DFT results

Calculations on subsurface interstitial F under the Ni/Si-terminated NiSi(111) surface (axes b < a < c, the most weakly bound atom of an adsorbed layer of 5.2 F atoms/nm² (4 per cell), with the others left on the surface, most stable site 2.15 to 4.3 Å deep) with BEEF-vdW on rescaled rev-vdW-DF2 geometries (remark: the same calculation in rev-vdW-DF2 missed its lab check on pure metals) yield a ΔE relative to on-surface F of 3.60 eV. Calculations on atomic fluorine incorporated interstitially in tetragonal MoSi₂ just below its Si-terminated (112) facet (weakest-bound of 4 F_ads per cell (4.8 nm⁻²) taken to its lowest-energy site with depth between 2.15 and 4.3 Å, the rest remaining F_ads) with rev-vdW-DF2 (remark: this method missed its lab check on pure metals; metastable, as a structure with a displaced host atom lies lower) yield a ΔE relative to on-surface F of 5.47 eV. With rev-vdW-DF2, we obtain for atomic fluorine incorporated interstitially just below the Al-terminated (001) facet of θ-CuAl₂ (weakest-bound of 4 F_ads per cell (5.5 nm⁻²) taken to its lowest-energy site with depth between 2.15 and 5 Å, the rest remaining F_ads) (remark: this method missed its lab check on pure metals) a ΔE relative to on-surface F of 1.40 eV. With r2SCAN+rVV10 on rescaled rev-vdW-DF2 geometries, we obtain for subsurface interstitial F under the W(110) surface (the most weakly bound atom of an adsorbed layer of 5.3 F atoms/nm² (3 per cell), with the others left on the surface, most stable site up to 2.15 Å deep) (remark: the same calculation in rev-vdW-DF2 missed its lab check on pure metals) a ΔE relative to on-surface F of 5.25 eV. Calculations on interstitial F in the Al(111) subsurface (2.0 F nm⁻², minimum-energy site for 2.15 Å ≤ depth ≤ 4.3 Å) with rev-vdW-DF2 (remark: this method missed its lab check on pure metals; reference state: has an imaginary mode, so a lower structure may lie near) yield a ΔE relative to on-surface F of 1.55 eV. With RPBE on rescaled rev-vdW-DF2 geometries, we obtain for interstitial F in the subsurface of Si-terminated CoSi₂(111) (adsorbate density 10.1 F nm⁻² (5/cell), lowest-energy subsurface position of the weakest-bound atom for depths down to 2.58 Å, remaining adsorbates on the surface) (remark: the same calculation in rev-vdW-DF2 missed its lab check on pure metals; the thin clean slab is slightly more stable with its upper planes slid; a whole plane shifted sideways, so it may depend on the slab's size; metastable, as a structure with a displaced host atom lies lower) a ΔE relative to on-surface F of 3.59 eV. Calculations on interstitially dissolved F in the subsurface region of NiAl(110) terminated by Al and Ni (1.4 F nm⁻², minimum-energy site for 2.15 Å ≤ depth ≤ 4.3 Å) with rev-vdW-DF2 (remark: this method missed its lab check on pure metals; reference state: has an imaginary mode, so a lower structure may lie near) yield a ΔE relative to on-surface F of 3.38 eV. With BEEF-vdW on rescaled rev-vdW-DF2 geometries, we obtain for interstitially dissolved F in the subsurface region of Al₃Sc(111) terminated by Al and Sc (adsorbate density 4.6 F nm⁻² (4/cell), lowest-energy subsurface position of the weakest-bound atom for depths down to 2.15 Å, remaining adsorbates on the surface) (remark: the same calculation in rev-vdW-DF2 missed its lab check on pure metals; metastable, as a structure with another adatom moved lies lower) a ΔE relative to on-surface F of 1.40 eV. Calculations on F at a subsurface interstitial site of Si-terminated C54-TiSi₂(111) (axes a < b < c, the most weakly bound atom of an adsorbed layer of 10.3 F atoms/nm² (7 per cell), with the others left on the surface, most stable site up to 2.15 Å deep) with BEEF-vdW on rescaled rev-vdW-DF2 geometries (remark: the same calculation in rev-vdW-DF2 missed its lab check on pure metals; the clean surface is partly reconstructed; the layer reconstructs the surface, and other reconstructions may be lower) yield a ΔE relative to on-surface F of 4.08 eV. Calculations on interstitially dissolved F in the subsurface region of IrAl(110) terminated by Al and Ir (2.0 F nm⁻², minimum-energy site for 2.15 Å ≤ depth ≤ 4.3 Å) with rev-vdW-DF2 (remark: this method missed its lab check on pure metals; reference state: has an imaginary mode, so a lower structure may lie near) yield a ΔE relative to on-surface F of 5.28 eV.